Simulation summary

amorphous Si3N4 with 4.3 NH2 and 4.3 NH per nm², reaction NH2* + pyrrole → NC4H4* + NH3, 1.16 nm² cell
functional: ωB97M-V//r2SCAN+rVV10
remark: not checked against measurements; its edge-sharing tetrahedra may be unusually reactive; one patch of a glass that a learned potential made; the slab has a lower form
reaction energy (from the separated reactants to the adsorbed products): -0.60 eV
reaction energy (from the separated reactants to the separated products): -0.40 eV
desorption energy of the gaseous product: 0.21 eV

bare Mo(110), reaction TiCl4 → TiCl3* + Cl* (dissociative adsorption), 1.12 nm² cell
functional: rev-vdW-DF2//r2SCAN+rVV10
remark: not checked against measurements; the path is probably at a poor site
reaction energy (from the separated reactants to the product): -3.23 eV

c-[C(CH)CHCHCHCH]* + O* → c-[C(C)CHCHCHCH]* + OH* on Rh(111)
functional: rev-vdW-DF2
remark: not checked against measurements
reaction energy (each species adsorbed separately): 0.26 eV

CH₃N(CH₃)CH₂CHN(CH₃)CH₃* + O* → CH₃N(CH₃)CHCHN(CH₃)CH₃* + OH* step on the (0001) surface of Co
functional: optB88-vdW//rev-vdW-DF2
remark: not checked against measurements
reaction energy (each species adsorbed separately): 0.11 eV

SiHI* dissociation to SiH* + I* on the NiSi(111) surface exposing both Ni and Si
functional: RPBE//rev-vdW-DF2
remark: not checked against measurements
reaction energy (each species adsorbed separately): -0.89 eV

bare Ru(0001), reaction [C2H3O2]* + Ru(dmbd)(CO)3 → [C2H3O2]Ru(dmbd)(CO)2* + CO (Ru(dmbd)(CO)3 = tricarbonyl(2,3-dimethylbutadiene)ruthenium) at a full inhibitor layer of acetic acid (bound by AcOH → C2H3O2* + ½ H2; 7.6 per nm²), less one molecule per cell,, 1.57 nm² cell
functional: rev-vdW-DF2//r2SCAN+rVV10
remark: not checked against measurements
reaction energy (from the separated reactants to the separated products): 1.55 eV

fluorinated (-111) surface of monoclinic ZrO₂ with 18.0 F atoms per nm², ligand transfer F* + TiCl4 → Cl* + TiFCl3, which hands Cl to a top Zr atom (originally bonded to 5 F and 3 O), cell area 1.33 nm²
functional: rev-vdW-DF2//r2SCAN+rVV10
remark: not checked against measurements; other bonds change too; the product has a lower form; the starting site has a lower form; the surface is metastable, as it has a lower form
reaction energy (from the separated reactants to the separated products): 0.97 eV
desorption energy of the gaseous product: 1.14 eV

the reaction CNH2* → NH2* + C* on Si/Ti-terminated C54-TiSi2(131) (axes a < b < c)
functional: rev-vdW-DF2
remark: not checked against measurements; the surface itself rearranges
reaction energy (each species adsorbed separately): -0.16 eV

elementary step CHNH₂* → NH₂* + CH* on Ni-terminated δ-phase Ni₂Si(100) (b < a < c setting)
functional: optB88-vdW//rev-vdW-DF2
remark: not checked against measurements
reaction energy (each species adsorbed separately): -0.34 eV

α-cristobalite SiO2(101) with 4.9 single silanols per nm², reaction O-AlMe2* + OH → O-AlMe(OH)* + Me (ligand's substitution by a radical; following O-H* + AlMe3 → O-AlMe2* + CH4; the grafted Al is bonded to one O and one OH of the surface), 1.63 nm² cell
functional: HSE06-D3(BJ)//r2SCAN+rVV10 with a ωB97M-V cluster correction
remark: not checked against measurements
reaction energy (from the separated reactants to the separated products): -2.22 eV
reaction energy (from the separated reactants to the adsorbed products, before desorption): -2.42 eV
desorption energy of the gaseous product: 0.20 eV

the reaction Al(N(CH3)2)(acac)* → Al(N(CH3)2)* + acac* on Al-terminated θ-CuAl2(001), acac: acetylacetonate
functional: RPBE//rev-vdW-DF2
remark: this method puts whole depositions too far uphill; the surface itself rearranges
reaction energy (each species adsorbed separately): 0.40 eV

reaction AlCl* + H* → Al* + HCl* on Al-terminated γ-TiAl(110)
functional: RPBE//rev-vdW-DF2
remark: this method puts whole depositions too far uphill
reaction energy (each species adsorbed separately): 2.36 eV

hydrogen transfer from adsorbed SiHCl₃ to the Si-terminated HfSi(210) surface (b < c < a setting) to form adsorbed SiCl₃
functional: rev-vdW-DF2
remark: not checked against measurements
reaction energy (each species adsorbed separately): -0.38 eV

bare Pt(111), reaction Cl* + SiMe3* → SiMe3Cl (ligand's removal by a reducing agent's fragment; following SiMe3Cl → SiMe3* + Cl*; the grafted Si is bonded to one Pt of the surface), 1.07 nm² cell
functional: rev-vdW-DF2//r2SCAN+rVV10
remark: not checked against measurements; its electronic state is in doubt
reaction energy (to the separated products): 1.06 eV
reaction energy (to the adsorbed products, before desorption): 0.45 eV
desorption energy of the gaseous product: 0.61 eV

CHNH* → HCN* + H* on the Si-terminated Mo₃Si(110) surface
functional: r2SCAN+rVV10//rev-vdW-DF2
remark: not checked against measurements
reaction energy (each species adsorbed separately): 0.36 eV

bare TiN(100) surface, reaction NMe3 → C3H8N* + H* (by C-H scission, on the surface's metal atoms; NMe3 = trimethylamine), supercell area of 1.16 nm²
functional: optB88-vdW//r2SCAN+rVV10
remark: not checked against measurements
reaction energy (from the separated reactants to the adsorbed products): -0.25 eV